Computed values

We ran a search for surface states (r²SCAN) on Y2O2Se (yttrium oxyselenide) in No. 164 and found that its computed reach of empty surface states into the gap is 0.00 eV, its computed reach of filled surface states into the gap is 0.17 eV and its computed part of the gap that surface states fill is 0.17 eV.
We ran a search for surface states (r²SCAN+rVV10) on LiIn2S3I in No. 8 and found that its computed reach of empty surface states into the gap is 0.00 eV, its computed reach of filled surface states into the gap is 0.00 eV and its computed part of the gap that surface states fill is 0.00 eV.